[SCAN] Ge₄PbSn in P2₁, monoclinic (remark: doubtful: it includes the strain energy of another functional's geometry): ΔE_f = 0.10 eV atom⁻¹
[PET-OMat-S (machine-learned potential)] VWSi4 in Amm2: ΔE_f = -0.19 eV atom⁻¹